Computed values

r2SCAN meta-GGA run on BaAg₂GeF₈ in P2/m, no. 10 finished: Fröhlich coupling constant α for electrons = 4.56, electron polaron binding energy = 155 meV, conduction-band polaron mass = 1.7 mₑ, valence-band Fröhlich constant = 17.4, effective LO phonon energy ħω_LO = 32 meV
r2SCAN+rVV10 and r2SCAN run on NbIrSe₄ in Cm, no. 8 finished: Fröhlich coupling constant α for electrons = 0.267, electron polaron binding energy = 6.2 meV, conduction-band polaron mass = 0.65 mₑ, effective LO phonon energy ħω_LO = 23 meV